Calculated properties

SiH3CH3 adsorbed on the Co/Si-terminated (100) surface of CoSi at an acetylacetonate precoverage of 2.6 nm⁻² (1.56 nm² cell, acac: acetylacetonate) was studied in rev-vdW-DF2, where its net Bader charge on the adsorbate equals 0.00 e, its work function change on adsorption equals 0.13 eV and its highest harmonic wavenumber of the adsorbate equals 3030 cm-1.
Within LDA, m-ZrO2 (space group P21/c) with substitutional Al at 6.25% of cation sites and Cl at 3.12% of anion sites (stress-free, one quasi-random Zr30Al2O62Cl2 cell) is found to have a mean static permittivity (at fixed strain) of 19.3, a lowest principal static permittivity (at fixed strain) of 16.2, a middle principal static permittivity (at fixed strain) of 20.2 and a highest principal static permittivity (at fixed strain) of 21.5.
Within r2SCAN ΔSCF, a Zn atom (neighbours O at 1.92, 1.98 and 2.08 Å; H at 1.75 Å; nearest metal Zn at 2.95 Å; 1.75 Å from the defect) at an O vacancy with one H 3.0 Å away (charge -1; as H on metal; the missing O was bonded to 2 Ga and 2 Zn; the metals nearest to the vacant site are Ga at 1.1 Å, Ga at 1.7 Å, Zn at 2.5 Å, Ga at 3.2 Å and Zn at 3.4 Å) in amorphous ternary oxide containing gallium and zinc in a mole ratio of 2 to 1 (remark: not checked against measurements; a learned potential made the glass; metals trap two of the electrons; includes a lasting rearrangement of the glass; without the cell's charged background, about 0.2 eV higher per unit of positive charge) is found to have a core-level Zn 2p binding-energy shift (relative to its element's mean in the defect-free film) of 0.05 eV.
an extra Ag atom in amorphous La2O3 (charge -1, Fermi level at mid-gap, mean over cells' lowest sites) was studied in DD-PBE0 on r2SCAN geometries (remark: not checked against measurements; a learned potential made the glass; the glass settled further in some cells), where its solution energy (against a free Ag atom) equals -0.53 eV.
gaseous In(OH)(Me-amd)2⁺ (doublet, cation of: bis(N,N'-dimethylacetamidinato)(hydroxo)indium) was studied in ωB97X-D3(BJ), where its In-O distance equals 1.973 Å, its shortest In-N distance (center to ligand) equals 2.134 Å, its longest In-N distance (center to ligand) equals 2.378 Å, its smallest N-In-N angle equals 55 degrees, its largest N-In-N angle equals 142 degrees and its smallest N-In-O angle equals 89 degrees.
A Ti-on-Sc substitution (Ti_Sc) in ScAl (space group No. 221) was studied in PBEsol on r2SCAN geometries (remark: not checked against measurements), where its solution energy (against bulk Ti and bulk Sc) equals 0.58 eV.
A pair made of a C-on-O substitution and a Ta-on-Hf substitution (C_O–Ta_Hf) in monoclinic hafnium oxide (space group No. 14) (in its lowest form at each charge) was studied in DD-r2SCAN (remark: the supercell may bias an open shell's anisotropy; not checked against measurements), where its lowest principal value of the elastic dipole (positive if it expands the crystal) (charge -2, Fermi level at the valence band top) equals 2.5 eV, its middle principal value of the elastic dipole (positive if it expands the crystal) (charge -2, Fermi level at the valence band top) equals 6.2 eV and its highest principal value of the elastic dipole (positive if it expands the crystal) (charge -2, Fermi level at the valence band top) equals 15.0 eV.
Within optB88-vdW//rev-vdW-DF2, an adlayer of cod on Al/Cu-terminated η2-CuAl(001) (axes b < c < a) (1.48 nm² cell, cod: 1,5-cyclooctadiene) (remark: not checked against measurements; at best metastable in rev-vdW-DF2; a forced packing, past saturation) is found to have a mean adsorption energy per adsorbate (negative if bound) (4.7 per nm²) of 0.98 eV.